{"formula": "InNbTe4", "sg": "Imma", "xc": "DFT (PBEsol)", "average DOS within approximately ±0.4 eV of the Fermi level [states/eV per atom]": 0.562}